DFT results

Na3PN2O6 [Imm2], (0 1 0) surface plane, slab thickness = 15.7 Å by revPBE -> EA 2.61 eV
NaBeAs [P63/mmc], (11-20) surface, 5.7 Å film by HSEsol -> EA 3.03 eV
GeSiO4 [Cmmm], (010) surface, 6.1 Å film by DFT (PBEsol) -> EA 5.50 eV
ordered VOCl0.5Br0.5 [Pmm2], two-dimensional crystal, 2-layer slab by LDA+U (remark: doubtful) -> EA 4.98 eV
In2BrI [Amm2], (010) surface, 11.6 Å film by HSE06 hybrid DFT -> EA 3.42 eV
SnPtS4 [P2/m], two-dimensional crystal, number of layers: 1 by DFT-LDA -> EA 5.15 eV
InAlPSb [R3m], (11-20) surface, 6.4 Å film by r2SCAN meta-GGA -> EA 4.64 eV
platinum(IV) sulfide [Pnnm], (0 0 1) surface plane, slab thickness = 7.4 Å by revPBE -> EA 3.99 eV